DFT results

[PBE] HfTiN2 (space group P-6m2), neutral N vacancy, 36-atom cell: average outward relaxation of the first-neighbor shell around the defect = 0.041 Å, maximum host-atom displacement Δr_max = 0.129 Å
[PBE] ordered InAs₀.₇₅P₀.₂₅ (space group P4̄3m, No. 215), neutral P-site vacancy (V_P), 32-atom supercell: average outward relaxation of the first-neighbor shell around the defect = -0.192 Å, maximum host-atom displacement Δr_max = 0.192 Å
[r2SCAN] Zn₂SiGeAs₄ (space group I4̄, No. 82), neutral antisite Si on the Ge sublattice (Si_Ge), 40-atom supercell: average outward relaxation of the first-neighbor shell around the defect = -0.065 Å, maximum host-atom displacement Δr_max = 0.066 Å
[r2SCAN] ordered Si₀.₅Ge₀.₅ (space group P2₁, No. 4), neutral Si-site vacancy (V_Si) (site 1 of 8), 32-atom supercell: average outward relaxation of the first-neighbor shell around the defect = -0.130 Å, maximum host-atom displacement Δr_max = 0.232 Å
[r2SCAN] Nb₅C₂N₃ (space group Cm, No. 8), neutral Nb-site vacancy (V_Nb) (site 5 of 5), 30-atom supercell: average outward relaxation of the first-neighbor shell around the defect = 0.163 Å, maximum host-atom displacement Δr_max = 0.198 Å
[r2SCAN] ordered Ge₀.₃₇₅Si₀.₆₂₅ (space group Cmm2, No. 35), neutral Si-site vacancy (V_Si) (site 3 of 3), 32-atom supercell: average outward relaxation of the first-neighbor shell around the defect = -0.239 Å, maximum host-atom displacement Δr_max = 0.415 Å
[PBEsol] Mo₃NbAs₄ (space group Pm, No. 6), neutral Mo-site vacancy (V_Mo) (site 3 of 3), -1% biaxial epitaxial strain on (001) (ordered-phase indexing), 32-atom simulation cell: average outward relaxation of the first-neighbor shell around the defect = -0.052 Å, maximum host-atom displacement Δr_max = 0.209 Å
[r2SCAN] Au₇Ag (space group Fm3̄m, No. 225), neutral Ag-site vacancy (V_Ag), 32-atom supercell: average outward relaxation of the first-neighbor shell around the defect = -0.047 Å, maximum host-atom displacement Δr_max = 0.047 Å
[PBE+D3(BJ)] Hf₂N₂ClBr (space group R3m, No. 160), neutral Br-site vacancy (V_Br), 24-atom supercell: average outward relaxation of the first-neighbor shell around the defect = 0.003 Å, maximum host-atom displacement Δr_max = 0.071 Å
[PBEsol] CrW3C2N2 (space group Fmm2), neutral W vacancy (next to 4 C and 2 N), under -2.4% of biaxial strain in the (001) plane (on the ordered crystal's own axes), 24-atom cell: average outward relaxation of the first-neighbor shell around the defect = 0.010 Å, maximum host-atom displacement Δr_max = 0.101 Å
[PBEsol] GeSi7 (space group R3), neutral Ge vacancy, 32-atom cell: average outward relaxation of the first-neighbor shell around the defect = -0.457 Å, maximum host-atom displacement Δr_max = 1.174 Å
[PBE] Al₂GaInO₆ (space group R3, No. 146), neutral antisite Ga on the Al sublattice (Ga_Al) (site 2 of 2), 40-atom supercell: average outward relaxation of the first-neighbor shell around the defect = 0.060 Å, maximum host-atom displacement Δr_max = 0.073 Å
[PBE+D3(BJ)] PtTe₂ (space group P3̄m1, No. 164), neutral antisite Te on the Pt sublattice (Te_Pt), 27-atom supercell: average outward relaxation of the first-neighbor shell around the defect = 0.231 Å, maximum host-atom displacement Δr_max = 0.231 Å
[PBEsol] WRu₂N₃ (space group P3m1, No. 156), neutral W-site vacancy (V_W) (site 2 of 2), 48-atom supercell: average outward relaxation of the first-neighbor shell around the defect = -0.087 Å, maximum host-atom displacement Δr_max = 0.128 Å
[r2SCAN] ordered Sc₀.₅In₀.₅N (space group P2/m, No. 10), neutral antisite Sc on the In sublattice (Sc_In) (site 2 of 2), 24-atom supercell: average outward relaxation of the first-neighbor shell around the defect = -0.040 Å, maximum host-atom displacement Δr_max = 0.047 Å
[PBEsol] Mo₂WSi₆ (space group C222, No. 21), neutral antisite W on the Mo sublattice (W_Mo), 36-atom supercell: average outward relaxation of the first-neighbor shell around the defect = 0.004 Å, maximum host-atom displacement Δr_max = 0.008 Å
[PBEsol] Zn₃Cd₂Mg₃Se₈ (space group Cmm2, No. 35), neutral Mg-site vacancy (V_Mg) (site 2 of 2), 32-atom supercell: average outward relaxation of the first-neighbor shell around the defect = -0.152 Å, maximum host-atom displacement Δr_max = 0.164 Å
[PBE] GeSc₄Te₇ (space group P3̄m1, No. 164), neutral Sc-site vacancy (V_Sc) (site 2 of 2), 36-atom supercell: average outward relaxation of the first-neighbor shell around the defect = 0.449 Å, maximum host-atom displacement Δr_max = 0.897 Å
[PBE+D3(BJ)] ZrTiS4 (space group P-3m1), neutral Zr-on-Ti antisite, 24-atom cell: average outward relaxation of the first-neighbor shell around the defect = 0.093 Å, maximum host-atom displacement Δr_max = 0.093 Å
[PBEsol] MoGeSi (space group I4mm, No. 107), neutral Si-site vacancy (V_Si), 27-atom supercell: average outward relaxation of the first-neighbor shell around the defect = -0.007 Å, maximum host-atom displacement Δr_max = 0.190 Å
[PBE+D3(BJ)] ordered W₀.₅Mo₀.₅Se₂ (space group P3̄m1, No. 164), neutral antisite Se on the Mo sublattice (Se_Mo), 36-atom supercell: average outward relaxation of the first-neighbor shell around the defect = 0.152 Å, maximum host-atom displacement Δr_max = 0.201 Å
[r2SCAN+D3(BJ)] SnTiS₂Se₂ (space group P3m1, No. 156), neutral antisite S on the Sn sublattice (S_Sn), 24-atom supercell: average outward relaxation of the first-neighbor shell around the defect = -0.073 Å, maximum host-atom displacement Δr_max = 0.079 Å
[PBEsol] ordered Ge₀.₂₅Sn₀.₇₅O₂ (space group P2/m, No. 10), neutral antisite Sn on the Ge sublattice (Sn_Ge), 48-atom supercell: average outward relaxation of the first-neighbor shell around the defect = 0.120 Å, maximum host-atom displacement Δr_max = 0.126 Å
[LDA] GeSi2N4 (space group Pm), neutral N vacancy (site 4 of 8), 28-atom cell: average outward relaxation of the first-neighbor shell around the defect = -0.071 Å, maximum host-atom displacement Δr_max = 0.152 Å